Calculated properties

Compound & Space group & Functional & Mean interband ε2 from 800 to 2500 nm \\
\hline
BaTaRuAs2 & I-4m2 & r2SCAN & 16 \\
Ti₂TaGe₆ & No. 21 & r2SCAN & 30 \\
Ti2Sn & P63/mmc & r2SCAN & 41 \\
MoCrMn & No. 74 & r2SCAN & 53 \\
Sr₃Ga₄Ge₄ & No. 12 & r2SCAN & 21 \\
BaCaSi2 & Pmc21 & r2SCAN & 12 \\
NbSiP & No. 139 & r2SCAN & 28 \\
Ag₄Zn₅ & No. 139 & r2SCAN & 14 \\
Pd₂Ag₅Au₅ & No. 12 & r2SCAN & 27 \\
TaNb₄Sn & No. 12 & r2SCAN & 48 \\
LaIr₂SnP & No. 129 & r2SCAN & 23 \\
Yb₂PdGe₆ & No. 64 & r2SCAN & 31 \\